First-principles data

Compound & Symmetry & Case & Method & Density of states within about 0.4 eV of the Fermi energy [states/eV per atom] \\
\hline
TaV2Co5 & Cmmm & - & HSE06 & 0.601 \\
TaWSe$_3$Te & Imm2 & neutral tungsten monovacancy, supercell of 24 atoms & r2SCAN+rVV10 & 0.462 \\
Zr2Ru12Si7 & P-6 & Na substituting for Zr (18-fold site), 1 in 4 & r²SCAN & 0.808 \\
BaSr$_4$InAl$_5$ & P$\bar{6}$m2 & gallium incorporated on the aluminum sublattice (3-fold site), site fraction 1/20 & PBEsol & 0.595 \\